HSE06+D3(BJ) gives an isolated sheet of Sc$_{2}$Sb$_{2}$Se$_{3}$Te$_{3}$ (Cm) (layer number N = 1) a calculated electronic band gap of 1.24 eV.

HSE06 hybrid DFT predicts that the (001) surface of LaPtGe2 (Cmcm) (8.8 Å film) has a calculated electronic band gap of 0.00 eV.

rVV10 gives a sheet of NbMo2S2Se4 (Cm) (2 layers) a calculated electronic band gap of 0.00 eV.

optPBE-vdW predicts that a thin film exposing the (010) face of Ta$_{2}$SrO$_{6}$ (≈8-Å-thick layer with the outermost Ta substituted by V, indices in the ordered crystal's lattice basis) has a calculated electronic band gap of 2.56 eV.

HISS gives an isolated sheet of Ga$_{2}$S$_{3}$ (Cmc2$_{1}$) (thickness of 2 layers) a calculated electronic band gap of 3.36 eV. As measured, bulk Ga2S3 (Cc) has a band gap of 3.2 eV.

HSE06 hybrid DFT gives tetragonal Ni$_{2}$BaP$_{4}$ a calculated electronic band gap of 0.00 eV.

r2SCAN+SOC predicts that the (110) surface plane of AlAg$_{2}$Pd$_{2}$ (I4/mmm) (8.2 Å thick film) has a calculated electronic band gap of 0.00 eV.

HSE06 hybrid DFT predicts that CaGa4 (Fmmm) has a calculated electronic band gap of 0.00 eV.

HSE06 hybrid DFT predicts that Ga$_{2}$TiHf$_{2}$ (P4/mbm) has a calculated electronic band gap of 0.00 eV.

HISS predicts that an isolated sheet of In$_{2}$TeSe (Cm) (layer number N = 1) has a calculated electronic band gap of 2.35 eV.

HISS gives Nb$_{3}$ZrC$_{3}$ (R3m) a calculated electronic band gap of 0.00 eV.

DFT (PBEsol) predicts that the (010) surface plane of Al$_{2}$InNAs$_{2}$ (Cm) (5.6 Å thick film) has a calculated electronic band gap of 0.60 eV.